AgCdGaTe<sub>3</sub> (Cc) by r2SCAN+rVV10 → shear modulus G 15 GPa, Young's modulus 42 GPa
Pr<sub>5</sub>GeSi<sub>2</sub> (I4/mcm) by r²SCAN → average volume per atom 27.5 Å^3/atom
Mg3NF3 (Pm-3m) by r²SCAN → r2SCAN Boltzmann-transport lattice thermal conductivity κ<sub>l</sub> along the best-conducting direction at 300 K 19.35 W/mK
La<sub>2</sub>GeH<sub>2</sub> (I4/mmm) by r²SCAN (remark: without scattering by electrons; metallic, and in good metals electrons carry most of the heat; the lattice part leaves out scattering by electrons, so may be too high) → κ<sub>L</sub> along a at 300 K (BTE, r2SCAN) 3.73 W/mK, κ<sub>L</sub> along b at 300 K (r2SCAN, phonon BTE) 3.73 W/mK, lattice thermal conductivity along [001] at 300 K obtained by solving the BTE with r2SCAN force constants 2.69 W/mK, κ<sub>L</sub> (avg., isotopically pure, 300 K, r2SCAN-BTE) 3.41 W/mK, r2SCAN Boltzmann-transport lattice thermal conductivity κ<sub>l</sub> along the best-conducting direction at 300 K 3.73 W/mK
Ga<sub>8</sub>O<sub>5</sub>(BO<sub>4</sub>)(BO<sub>3</sub>)<sub>3</sub> (Cm) by derived from AMSET without the carriers' screening of phonons (r2SCAN's bands fitted to HSE06's, with spin-orbit coupling), and from the phonons' Boltzmann equation (r2SCAN) → peak n-type ZT at 900 K with the lattice thermal conductivity scaled from 300 K 0.0885
ScB<sub>3</sub>O<sub>6</sub> (Ibam) by r²SCAN → ρ 3.23 g/cm³, decomposition energy (negative if stable) 67 meV per atom, crystal binding energy relative to isolated atoms 6.82 eV/atom
Ag<sub>2</sub>GeTeS<sub>2</sub> (Cc) by HSE06 → calculated band gap E<sub>g</sub> 1.15 eV
Si<sub>5</sub>Te<sub>6</sub> (R-3m) by r2SCAN+D4 → average volume per atom 25.0 Å^3/atom